optB86b-vdW gives TiMnIrRu (P42/mmc) (remark: doubtful: it includes the strain energy of another functional's geometry) an enthalpy of formation of -0.47 eV atom⁻¹.
TPSS predicts that BaPtO3 (P63/mmc, #194) has an enthalpy of formation of -1.55 eV atom⁻¹.
TM predicts that Hg2BeSeTe2 (P3m1, #156) has an enthalpy of formation of -0.06 eV atom⁻¹.
r2SCAN meta-GGA predicts that Rb2KHg3Bi2 (R-3m, #166) has an enthalpy of formation of -0.19 eV atom⁻¹.
PET-MAD-S 1.6 (machine-learned potential) predicts that SnCd5S2Se4 (C2/m, #12) has an enthalpy of formation of -0.63 eV atom⁻¹.
DFT (PBEsol) gives Sr8RuPtO12 (R-3) an enthalpy of formation of -2.40 eV atom⁻¹.
MACE-MPA-0 (machine-learned potential) gives Mo3Pt2Cu3 (R32) an enthalpy of formation of 0.08 eV atom⁻¹.
r2SCAN meta-GGA gives BaMgNi5P2 (P4/mmm, #123) (remark: doubtful: it includes the strain energy of another functional's geometry) an enthalpy of formation of -0.59 eV atom⁻¹.
r2SCAN meta-GGA predicts that NbAlF5 (Immm) (remark: doubtful: a missing or small moment may come from starting with too little spin, or none) has an enthalpy of formation of -2.93 eV atom⁻¹.
DFT (PBEsol) predicts that Ba2MgSb2 (P-3m1, #164) has an enthalpy of formation of -0.69 eV atom⁻¹.
DFT-LDA gives Mo3ReS6Te2 (Imm2) (remark: doubtful: it includes the strain energy of another functional's geometry) an enthalpy of formation of -0.75 eV atom⁻¹.
vdW-DF2 gives TiV2MoO6 (R3, #146) (remark: doubtful: it includes the strain energy of another functional's geometry) an enthalpy of formation of -2.61 eV atom⁻¹.
optB88-vdW gives Hf3PAs (Cmcm, #63) (remark: doubtful: it includes the strain energy of another functional's geometry) an enthalpy of formation of -0.79 eV atom⁻¹.
r2SCAN+SOC gives Rh5TlAl4 (P4/mmm) an enthalpy of formation of -0.92 eV atom⁻¹.
r2SCAN+rVV10 gives RuCoNi2Si8 (R-3m) (remark: doubtful: it includes the strain energy of another functional's geometry) an enthalpy of formation of -0.39 eV atom⁻¹.
DFT-LDA gives NaAuTe2 (C2/m) (remark: doubtful: it includes the strain energy of another functional's geometry) an enthalpy of formation of -0.38 eV atom⁻¹.
HSE06 hybrid DFT gives NbMo2SiN2 (P4mm, #99) (remark: doubtful: it includes the strain energy of another functional's geometry) an enthalpy of formation of -0.16 eV atom⁻¹.
DFT (PBEsol) gives Pt2NiTi3 (R3m, #160) an enthalpy of formation of -0.36 eV atom⁻¹.
r2SCAN meta-GGA gives CoPTe (P213, #198) an enthalpy of formation of -0.25 eV atom⁻¹.
DFT (PBEsol) gives CeNiAl (P-62m, #189) an enthalpy of formation of -0.53 eV atom⁻¹.
vdW-DF2 gives ScCu2Co (P4/mmm, #123) an enthalpy of formation of -0.21 eV atom⁻¹.
DFT-LDA predicts that WPt6Ti5 (Cmmm, #65) (remark: doubtful: it includes the strain energy of another functional's geometry) has an enthalpy of formation of -0.81 eV atom⁻¹.
DFT (PBEsol) gives HfTa2SiC4 (P3m1) an enthalpy of formation of -0.02 eV atom⁻¹.
BLYP predicts that AuCu5 (P-62m, #189) has an enthalpy of formation of 0.00 eV atom⁻¹.